First-principles data

Formula & Symmetry & System & Functional & Unit cell dimension a [Å] & Average distance from the dopant site to its 2 nearest neighbors [Å] & per-atom volume change ΔV/V$_0$ [%] \\
\hline
cubic Rb₂MoAgCl₆ & Fm3̄m & Se_{Cl} defect, 1 of 18 replaced & PBEsol & 10.14 & 2.466 & 0.320 \\